Calculated properties

Crystal & Space group & Case & experiment & Theory & Result \\
\hline
NbWSe3Te & P3m1 & [1-100] axis strained uniaxially by +2% & - & r²SCAN+D3(BJ) & a 3.486 Å; lattice parameter c 13.09 Å; mass per unit volume 7.827 g/cm3; mean nearest-neighbor separation 2.598 Å; min. W–1NN distance 2.545 Å; longest W–neighbour distance in the first coordination sphere 2.732 Å \\
scandium aluminum nitride Sc5Al2N7 & R-3m & +1.5% biaxial strain parallel to (0001) & - & DFT-PBE & a 3.161 Å; lattice parameter c 53.04 Å; mass per unit volume 4.090 g/cm3; mean nearest-neighbor separation 2.211 Å; min. N–1NN distance 2.143 Å; longest N–neighbour distance in the first coordination sphere 2.248 Å \\
ordered Si0.5Ge0.375Sn0.125 & Pm & -1.5% biaxial strain parallel to (100) & - & DFT-PBE & a 6.665 Å; lattice parameter b 3.954 Å; lattice parameter c 6.878 Å; mass per unit volume 4.113 g/cm3; mean nearest-neighbor separation 2.410 Å; min. Sn–1NN distance 2.562 Å \\
HfSiC2 & R3m & - & - & DFT-PBE & a 3.310 Å; lattice parameter c 16.79 Å; mass per unit volume 7.211 g/cm3; mean nearest-neighbor separation 1.976 Å; min. Hf–1NN distance 2.108 Å; longest Hf–neighbour distance in the first coordination sphere 2.225 Å \\
Zr2AlC MAX phase & P63/mmc & at 3 gigapascals & Zr2AlC (P63/mmc) at ambient pressure: a = 3.32, c = 14.56 Å, density 5.3 g/cm³ (theoretical density from lattice parameters) & DFT-PBE & a 3.291 Å; lattice parameter c 14.48 Å; mass per unit volume 5.415 g/cm3; mean nearest-neighbor separation 2.467 Å \\
RbCuTe & P4/nmm & +0.5% biaxial strain in the (001) plane & - & DFT-PBE & a 4.746 Å; lattice parameter c 8.107 Å; mass per unit volume 5.032 g/cm3; mean nearest-neighbor separation 3.030 Å; min. Cu–1NN distance 2.759 Å; longest Cu–neighbour distance in the first coordination sphere 2.759 Å \\
KNi2PBr & I4mm & at 2 gigapascals & - & DFT-PBE & a 3.640 Å; lattice parameter c 14.78 Å; mass per unit volume 4.535 g/cm3; mean nearest-neighbor separation 2.523 Å; min. Ni–1NN distance 2.182 Å; longest Ni–neighbour distance in the first coordination sphere 2.182 Å \\
CuAsF4 & Cmmm & at 12 GPa & - & DFT-PBEsol & a 6.405 Å; lattice parameter b 6.426 Å; lattice parameter c 3.441 Å; mass per unit volume 5.030 g/cm3; mean nearest-neighbor separation 1.963 Å \\